First-principles data

Sc:HfO2 in the antipolar Pbca phase, 6.25 cation% Sc, with compensating V_O on 1.56% of O sites, film constrained in plane to the (111) net of the polar phase, biaxially strained by -3%, own lowest-energy orientation, alloy modeled by one Hf30Sc2O63 SQS; r2SCAN+rVV10; effective coordination number of Sc: 6.3; d_mean(Sc), bond length: 2.113 Å; effective coordination number of Hf: 6.7; d_mean(Hf), bond length: 2.109 Å; effective coordination number of O: 3.4; d_mean(O), bond length: 2.109 Å
non-polar orthorhombic ZrO2 (space group Pbcn) co-doped with 12.5 cat.% Sc and 6.25 cat.% W, relaxed lattice parameters and positions (zero stress), one Zr26Sc4W2O64 SQS, no configurational averaging; r2SCAN+rVV10; effective coordination number of Sc: 5.7; d_mean(Sc), bond length: 2.103 Å; effective coordination number of Zr: 5.6; d_mean(Zr), bond length: 2.090 Å; effective coordination number of W: 5.2; d_mean(W), bond length: 1.890 Å